DFT results

Crystal & Symmetry & System & Method & Remark & Result \\
\hline
Hf/GaS monolayer with one upper-face S monovacancy (one Hf atom, no substrate) & - & - & RPBE on r²SCAN+rVV10 geometries & the same calculation in r2SCAN+rVV10 missed its lab check; a lower state that displaces an atom of the sheet isn't counted & adsorption energy at the most stable site, relative to the isolated atom (positive = bound) 4.38 eV; most favourable site energy, adatom on the perfect sheet taken as zero -3.77 eV \\
Mo & Im$\bar{3}$m & pair of substitutional nickel (replacing molybdenum) and interstitial carbon atoms, 1.83 Å pair in a 108-site cell, 4 host atoms common to both first shells, C–Mo coordination number 5 & PBEsol on rescaled r²SCAN geometries & not checked against measurements; the interaction reaches far, so further shells and periodic images may matter & binding energy (positive for attraction) 1.162 eV \\
lone lithium (Li) atom on free-standing pristine monolayer 1H-MoS$_{2}$, lattice stretched 6% in both in-plane directions & - & - & RPBE on r²SCAN+rVV10 geometries & the same calculation in r2SCAN+rVV10 missed its lab check & adsorption energy at the most stable site, relative to the isolated atom (positive = bound) 2.24 eV; E$_{TS}$ − E$_{free}$ atom for penetration through the sheet 0.86 eV \\
one Ca atom on free-standing monolayer 1H-MoSe2 with a vacancy of one Mo and all its six Se neighbours & - & - & r²SCAN+rVV10 & this method missed its lab check; the empty opening is metastable & adsorption energy at the most stable site, relative to the isolated atom (positive = bound) 5.49 eV; E$_{TS}$ − E$_{free}$ atom for penetration through the sheet -5.17 eV; energy relative to bulk Ca at its deepest site -3.25 eV; saddle-point energy for Ca permeation through the sheet, relative to bulk Ca -2.94 eV; most favourable site energy, adatom on the perfect sheet taken as zero -4.06 eV; relative energy of the pass-through transition state (zero: adatom on pristine sheet) -3.75 eV \\